| Crystal | Symmetry | Case | Functional | Remark | Result | observed |
|---|---|---|---|---|---|---|
| HfO2 | P42/nmc | +1.8% shear strain between [001] and [110] | M06-2X | - | calculated direct gap E_g,dir 9.373 eV | unstrained HfO2 (phase not stated): smallest direct gap 5.9 eV |
| CsLiGeF₆ | P312 | -3% biaxial strain in the (0001) plane | HSE06 | - | calculated direct gap E_g,dir 8.614 eV; energy relative to the unstrained structure 5.341 meV per atom; avg. in-plane stress (+ = tension) -1.756 GPa | - |
| MgZn4Se2Te3 | I-4m2 | -2.4% uniaxial strain along [001] | LDA | - | calculated direct gap E_g,dir 1.021 eV | - |
| ordered MgS₀.₅Te₀.₅ | P3m1 | +2.25% biaxial strain in the (0001) plane, other dimensions held | HSE06 | - | calculated direct gap E_g,dir 2.363 eV; energy relative to the unstrained structure 8.910 meV per atom; avg. in-plane stress (+ = tension) 2.174 GPa | - |
| LaYO₃ (lanthanum yttrium oxide) | P-3m1 | at 5 GPa | revM06 | - | calculated direct gap E_g,dir 7.277 eV | - |
| As₂Se₅ (arsenic pentaselenide) | Fdd2 | - | r2SCAN50 | - | calculated direct gap E_g,dir 5.165 eV | - |
| GeH₄ (germane) | I-43m | - | HSE06+D3 | doubtful: two programs disagree under rev-vdW-DF2 | calculated direct gap E_g,dir 7.598 eV | - |
| monoclinic dicopper tin trisulfide | - | +1% uniaxial strain along [001], other dimensions held | HISS | - | calculated direct gap E_g,dir 1.391 eV; energy relative to the unstrained structure 0.720 meV per atom; uniaxial stress (tension positive) 1.185 GPa | - |
| BeCdSi₂As₄ | I-4 | - | TPSSh | - | calculated direct gap E_g,dir 1.796 eV | - |
| BaSnF₆ (barium hexafluorostannate) | R-3m | +1% uniaxial strain along [11-20] | r2SCAN | - | calculated direct gap E_g,dir 6.111 eV | - |
| BaCaAg2Te2F2 | P4mm | at 3 GPa | rVV10 | - | calculated direct gap E_g,dir 1.362 eV | - |
| half-Heusler NbFeBi | - | - | DD-RSH-CAM | - | calculated direct gap E_g,dir 1.592 eV | - |
| Be4Se3O | P-43m | - | LDA | - | calculated direct gap E_g,dir 1.573 eV | - |
| BaBi₂O₆ | P-31m | on the lattice of SrBi2O6 | HSE06 | - | calculated direct gap E_g,dir 2.960 eV | unstrained BaBi2O6 (P-31m): optical gap 2.6 eV (diffuse reflectance) |
| Hf3TiRh4P4 | P-43m | - | DD-r2SCANH | - | calculated direct gap E_g,dir 1.779 eV | - |
| LaAuS2 | C2/m | - | GW (G0W0 from r2SCAN) | - | calculated direct gap E_g,dir 2.823 eV | - |
| CaTa₂O₆ (calcium metatantalate) | C2/m | - | PBEsol | - | calculated direct gap E_g,dir 4.113 eV | - |
| NbRuAs | F-43m | on the lattice of NbRuSb | OFR2 | - | calculated direct gap E_g,dir 1.461 eV | - |
| BaCF | C2/m | -1.2% biaxial strain in the (001) plane | r2SCAN | - | calculated direct gap E_g,dir 3.810 eV | - |
| ScPdAs | F-43m | - | r2SCAN | - | calculated direct gap E_g,dir 0.859 eV | - |
| KLiMgS₂ | I-4m2 | - | HSE06 | - | calculated direct gap E_g,dir 4.477 eV | - |
| InGa₂Al₃P₆ | P3m1 | - | HISS+SOC | - | calculated direct gap E_g,dir 2.380 eV; hole eff. mass (directional harmonic avg.) 0.409 m₀ | - |
| ordered Mg₀.₂₅Cd₀.₇₅Se₀.₂₅Te₀.₇₅ | Pm | - | HSE06 | - | calculated direct gap E_g,dir 1.507 eV; hole eff. mass (directional harmonic avg.) 0.282 m₀ | - |
| MgHg2ZnTe4 | P-4m2 | - | HISS | - | calculated direct gap E_g,dir 1.499 eV | - |